Simulation summary

Sr3Pb5O8 (Cm) by MACE-MPA-0 (machine-learned potential) -> E_f -1.81 eV/atom